Calculated properties

amorphous InGaZnO4, O atom (bonded to 1 In, 1 Ga and 1 Zn; 3.02 Å from the defect) at interstitial H (charge -1; as H on metal; nearest metals Zn at 1.7 Å, In at 2.1 Å, Zn at 2.9 Å, Ga at 3.0 Å and In at 3.2 Å) by LAK on r2SCAN geometries (remark: such values missed their lab check; a learned potential made the glass; usually not the lowest form at this charge; includes a lasting rearrangement of the glass) → ¹⁷O quadrupolar coupling constant C_Q 4.43 MHz